Task: estimate the harmonic transition-state theory on r2SCAN+rVV10//rev-vdW-DF2 result for the reaction MoF$_5$* + SiH$_3$* → MoF$_4$* + SiH$_3$F* on the Si-terminated Mo$_3$Si(110) surface (remark: the same calculation in rev-vdW-DF2 missed its lab check on barriers; a bond is so stretched that an adsorbate may be little more than its pieces).
Answer: log10 of the backward rate constant in s⁻¹ (300 °C, per site at unit coverages) -0.4

Task: estimate the r2SCAN result for C$_{\mathrm{O}}$–Zr$_{\mathrm{Hf}}$ in m-hafnia (charge -2, on the O site with 4 Hf at 2.14 to 2.25 Å, atom: C with 1 Zr at 2.10 Å, 3 Hf at 2.10 to 2.16 Å and 3 O at 2.64 to 2.73 Å, part of the defect).
Answer: Bader charge of C (ground state) -1.82 e

Q: What does r2SCAN on HSE06 geometries give for the point defect Ir$_{\mathrm{Si}}$ in alpha-quartz silica [No. 154] (charge -3, spin 1, about C1 symmetry, nucleus: O with 2 Si at 1.58 to 1.68 Å, 3.23 Å from the atom with the most spin) (remark: the ground state is unsure)?
A: The quadrupole coupling eQVzz/h of ¹⁷O is -5.04 MHz and the net spin on the atom (in its Voronoi cell) is 0.022 electrons.

Task: estimate the PBEsol ΔSCF on r2SCAN+rVV10 geometries result for an F atom (in CF; bonded to C) of reacted CF2 (split into CF (on Al and N) and F (on Al)) on bare, unpassivated (10$\bar{1}$0) AlN (surface coverage 1.08 nm⁻²) (remark: not checked against measurements; other products may be lower).
Answer: core-level F 1s binding-energy shift (relative to F bonded to C in gaseous CF2) -4.50 eV

Q: What does r2SCAN + T-matrix and Boltzmann transport give for C on O's site in MgO [Fm-3m] (charge +4, C relaxed off the site, like an interstitial beside a vacancy, no free-carrier scattering, 1e20 defects/cm³) (remark: this method missed its lab check on dopants that give free carriers; the defect's scattering is probably a little low)?
A: The lattice thermal conductivity at 300 K (free paths limited by boundaries to 20 nm) is 13.3 W/(m K), the lattice thermal conductivity at 300 K (free paths limited by boundaries to 100 nm) is 19.1 W/(m K) and the lattice thermal conductivity at 300 K (free paths limited by boundaries to 1000 nm) is 25.3 W/(m K).

Q: What does HSE06 give for polar o-Hf$_{0.5}$Zr$_{0.5}$O$_2$ co-doped on the cation sublattice with Lu (12.5%) and Ta (12.5%) (σ = 0, Hf$_{12}$Zr$_{12}$Lu$_4$Ta$_4$O$_{64}$ SQS (one configuration), monodomain, direction 1 = longest axis, direction 3 = +P defined from the fluorite structure) (remark: not checked against measurements)?
A: The elastic constant C11 is 328 GPa, the elastic constant C22 is 395 GPa, the elastic constant C33 is 386 GPa, the elastic constant C23 is 126 GPa, the elastic constant C13 is 92 GPa and the elastic constant C12 is 125 GPa.

Task: estimate the harmonic transition-state theory on RPBE//rev-vdW-DF2 result for the Langmuir–Hinshelwood step acac(a) + HCOOH(a) → Hacac(a) + HCOO(a) over Rh(211) (Hacac: acetylacetone (enol), acac: acetylacetonate) (remark: the saddle has no imaginary mode on a rigid slab; the barrier may be too low, as DFT didn't follow the whole path; the saddle is mainly another motion than the bond's breaking).
Answer: log10 of the forward rate constant in s⁻¹ (200 °C, per site at unit coverages) 8.0, log10 of the forward rate constant in s⁻¹ (300 °C, per site at unit coverages) 8.5, log10 of the forward rate constant in s⁻¹ (400 °C, per site at unit coverages) 8.9 and log10 of the backward rate constant in s⁻¹ (300 °C, per site at unit coverages) 5.0

Q: What does HSE06 on r2SCAN+rVV10 geometries give for Gd–Sc co-doped polar o-phase Hf$_{0.5}$Zr$_{0.5}$O$_2$ (Pca2_1) with Gd on 3.12% and Sc on 3.12% of cation sites, compensated by vacancies on 1.56% of O sites (zero external stress, single Hf$_{15}$Zr$_{15}$GdScO$_{63}$ SQS cell, lowest-lying free (unconstrained) switching path found, 32-f.u. cell) (remark: 4f levels left out)?
A: The calculated band gap (at the transition state) is 5.39 eV.

Task: estimate the LAK on r2SCAN geometries result for an In atom (bonded to 6 O; 3.64 Å from the defect) at an O vacancy (charge 0; the missing O was bonded to 3 In; nearest metals In at 1.7 Å, In at 2.1 Å, In at 2.1 Å, In at 3.1 Å and In at 3.6 Å) in non-crystalline In–Ga–Zn oxide with [In]:[Ga]:[Zn] = 10:1:1 (remark: such values missed their lab check, which had only other elements; a learned potential made the glass).
Answer: quadrupole coupling C_Q of ¹¹⁵In -122 MHz

Task: estimate the HSE06 ΔSCF on r2SCAN+rVV10 geometries result for a surface Al atom (bonded to 4 O, and to N of the adsorbate; 1.7 Å below the adsorbate-free surface's top heavy atom) beside intact adsorbed SiMe2(NMe2)2 on Al$_2$O$_3$ (amorphous, 7.2 surface OH per nm²) (surface coverage 0.90 nm⁻²) (remark: its lab check passed, but had no case like this; one small patch, and a learned potential made the glass; the surface is metastable, as it has a lower form).
Answer: core-level Al 2p3/2 binding-energy shift (relative to the substrate's own line) 0.80 eV

Q: What does r2SCAN give for cubic InP (indium phosphide) [No. 216] (relaxed [111] tensile loading at a fixed hydrostatic pressure of 4 GPa, with the pressurized crystal as the stress and strain reference) (remark: past the first instability in r2SCAN)?
A: The transverse strain (along [1-10], at 17.5% tensile strain) is -3.1 %, the transverse strain (along [1-10], at 20% tensile strain) is -3.1 % and the transverse strain (along [1-10], at 22.5% tensile strain) is -3.0 %.

Task: estimate the RPBE//rev-vdW-DF2 result for COOH adsorbed on the Mo(110) surface precovered with 2.7 × 10^14 CH$_2$CHCH$_2$/cm² (slab cell with a surface area of 1.12 nm²) (remark: the same calculation in rev-vdW-DF2 missed its lab check on clean surfaces).
Answer: formation energy (against H2O(g), CH4(g) and H2(g)) 1.68 eV and change in adsorption energy from the clean surface (positive if weaker) 0.14 eV

Q: What does LAK on r2SCAN geometries give for a Ga atom (neighbours O at 1.82, 1.86 and 1.89 Å; nearest metal Ga at 3.19 Å; 1.73 Å from the defect) with the most spin in its sphere at an O vacancy (charge +1; the missing O was bonded to 1 In, 1 Ga and 1 Zn; nearest metals Ga at 1.7 Å, Zn at 2.1 Å, In at 2.4 Å, Zn at 3.0 Å and Ga at 3.5 Å) in amorphous InGaZnO$_4$ (a-InGaZnO$_4$) (remark: not checked against measurements; a learned potential made the glass; the isotropic part lacks core polarization; this form is never the stable one in HSE06)?
A: The isotropic ⁶⁹Ga hyperfine coupling is 2194 MHz, the principal ⁶⁹Ga hyperfine value (smallest in size) is 2116 MHz, the principal ⁶⁹Ga hyperfine value (middle in size) is 2117 MHz and the principal ⁶⁹Ga hyperfine value (largest in size) is 2348 MHz.

Task: estimate the r2SCAN+rVV10 result for an inhibitor layer of aniline (bound by aniline + OH* → C6H6N* + H2O) on a-MoO$_3$ surface (4.1 OH nm⁻²) representing the native oxide of molybdenum (lateral cell area 1.46 nm², 0.7 molecules per square nanometre) (remark: one patch of a glass that a learned potential made; this layer may not form).
Answer: highest occupied level of the slab (relative to vacuum) -6.13 eV and lowest unoccupied level of the slab (relative to vacuum) -5.31 eV

Task: estimate the r2SCAN+rVV10//rev-vdW-DF2 result for the reaction Al(C2H5)3Cl* → Al(C2H5)2Cl* + C2H5* on Al-terminated Al3Ta(110) (remark: this method puts whole depositions too far uphill).
Answer: reaction energy (each species adsorbed separately) -0.70 eV

Q: What does PW6B95-D3(BJ)//ωB97X-D3(BJ) give for the homogeneous gas reaction in which W(CO)$_5$ oxidatively adds CH$_3$OH to afford WH(CH$_3$O)(CO)$_5$ (remark: the same calculation in ωB97M-V missed its lab check on activation energies)?
A: The activation enthalpy at 298 K (from separated reactants, singlet path) is 78.7 kJ/mol.

Q: What does CCSD(T)//ωB97X-D3(BJ) give for gas-phase silyl group transfer between TiBr$_4$ and SiH$_4$ producing Ti(SiH$_3$)Br$_3$ and HBr (remark: not checked against measurements; its basis overbinds saddles with such heavy atoms, so the barrier is probably too low)?
A: The activation enthalpy at 298 K (from separated reactants, singlet path) is 195.6 kJ/mol.

Q: What does r2SCAN give for wurtzite GaN with Li on 4.17% of the cation sites and Si on 8.33% of the cation sites (stress-free, one quasi-random Ga42Si4Li2N48 cell, single domain) (remark: not checked against measurements)?
A: The elastic constant C11 is 352 GPa, the elastic constant C12 is 126 GPa, the elastic constant C13 is 92 GPa, the elastic constant C33 is 391 GPa and the elastic constant C44 is 98 GPa.

Q: What does r2SCAN give for an O atom (bonded to 4 In; 3.59 Å from the defect) at interstitial H (charge +1; as a hydroxyl; nearest metals In at 2.6 Å, In at 2.6 Å, In at 2.7 Å, In at 2.8 Å and In at 2.8 Å) in non-crystalline In-Zn oxide of metal composition In:Zn = 1:1 (remark: such values missed their lab check; a learned potential made the glass; includes a lasting rearrangement of the glass)?
A: The quadrupole coupling C_Q of ¹⁷O is -1.31 MHz and the field-gradient asymmetry η is 0.46.

Q: What does harmonic transition-state theory on RPBE//rev-vdW-DF2 give for *SiHCl$_3$ → *SiCl$_3$ + *H on t-MoSi$_2$(112) (tetragonal phase, Si-terminated) (remark: the reactant is unbound in this method, so this means little)?
A: The log10 of the forward rate constant in s⁻¹ (200 °C) is 5.4, the log10 of the forward rate constant in s⁻¹ (300 °C) is 6.6 and the log10 of the forward rate constant in s⁻¹ (400 °C) is 7.4.

Q: What does r2SCAN give for Sr-doped, O-deficient tetragonal ZrO$_2$ (P42/nmc) with Sr on 6.25% of cation sites and compensating vacancies on 3.12% of O sites (lattice-matched to the polar phase's (111) plane under 0% biaxial strain, own minimum-energy orientation, cation disorder from a single Zr$_{30}$Sr$_2$O$_{62}$ SQS) (remark: the same calculation in r2SCAN+rVV10 missed its lab check)?
A: The mean static permittivity (at fixed strain) is 45.9, the static permittivity normal to the film (at fixed strain, with its fourfold axis at about 55° to the film's normal) is 39.5, the lowest principal static permittivity (at fixed strain) is 24.6, the middle principal static permittivity (at fixed strain) is 51.5 and the highest principal static permittivity (at fixed strain) is 61.7.

Task: estimate the r2SCAN result for P42/nmc tetragonal HfO$_2$ containing 6.25% aluminum and 6.25% niobium on the metal sites (lattice-matched to the polar phase's (001) plane under +2% biaxial strain, own minimum-energy orientation, cation disorder from a single Hf$_{28}$Al$_2$Nb$_2$O$_{64}$ SQS) (remark: not checked against measurements; the tetragonal cell is distorted, and is tetragonal only on average).
Answer: shortest edge of the pseudocubic cell 5.028 Å, middle edge of the pseudocubic cell 5.091 Å and longest edge of the pseudocubic cell 5.362 Å

Task: estimate the r2SCAN-D4//ωB97X-D3(BJ) result for the gas-phase dissociative electron attachment e⁻ + BMeCl2 → BCl2⁻ + CH3 (remark: not checked against measurements).
Answer: thermochemical threshold energy at 0 K 3.08 eV

Task: estimate the HISS result for the point defect Rh$_{\mathrm{i}}$ in GaN (gallium nitride) (M$_{tot}$ = 0 μ_B at q = +3, M$_{tot}$ = 1 μ_B at q = +2) (remark: from an extrapolated curve; such barriers missed their lab check, and real ones can be far lower).
Answer: classical capture barrier from the configuration-coordinate curves (electron capture at charge +3) 1.54 eV